| Crystal | Symmetry | Method | Remark | Formation energy referenced to the Cm phases of In3P2As and In3P2Sb [meV atom⁻¹] |
|---|---|---|---|---|
| monoclinic In6P4SbAs | Cm, No. 8 | rVV10 | doubtful: it includes the strain energy of another functional's geometry | 2.315 |